When Li2K2GeO4 in P-1 is calculated with r2SCAN shifted to the HSE06 gap, the n∞ is 1.62, the electronic part of the relative permittivity (εel) is 2.63, the index of refraction at 589 nm is 1.64, the long-wavelength refractive-index anisotropy is 0.032, the 589 nm birefringence is 0.034 and the νd is 50. When MoPa2CaO8 in Cmmm is calculated with DFT (r2SCAN), the density of states effective mass for electrons is 2.5 m_e, the effective density of states in the conduction band at 300 K is 1e+20 cm^-3, the ΔE to next CB (same spin) is 0.70 eV, the opposite-spin CB edge relative to the overall CB minimum is 0.69 eV, the hole effective mass is 3.2 m_e and the density-of-states mass md* for holes is 3.0 m_e. We ran DFT (r2SCAN) on V3TiS8 in P6_3mc and found that its maximum ρλ over the transport axes is 312 ×10⁻¹⁶ Ω m² and its spin polarization P of the electric current is 91 %. When Mn3Cr2VP6O24 in P1 is calculated with r2SCAN+U, the B/G ratio is 2.85, the vl is 7.71 km/s, the shear-wave speed cs is 3.77 km/s, the Debye-averaged speed of sound is 4.24 km/s, the Debye characteristic temperature is 555 K and the theoretical minimum κL is 1.6 W/m·K. When Y2Ni3AgGe4 in P-4m2 is calculated with DFT (r2SCAN), the nearest-neighbour bond length d(Ni–Ge) is 2.31 Å, the nearest-neighbour bond length d(Ag–Ge) is 2.52 Å and the nearest-neighbour bond length d(Y–Ge) is 3.10 Å. When Y8C3S in R-3m is calculated with r2SCAN+rVV10, the magnetization is 0.087 T and the electron spin polarisation at εF is -4 %. When Re3U5C8 in P4/mbm is calculated with DFT (r2SCAN), the interband ε2 at 0.5 eV is 60, the interband ε2 at 0.75 eV is 42, the interband ε2 at 1 eV is 34, the interband ε2 at 1.25 eV is 28, the interband ε2 at 1.5 eV is 25 and the interband ε2 at 2 eV is 19. We ran r2SCAN+rVV10 on Ca6PtP2 in P-62m and found that its maximum ρλ over the transport axes is 117 ×10⁻¹⁶ Ω m² and its spin polarization P of the electric current is 11 %.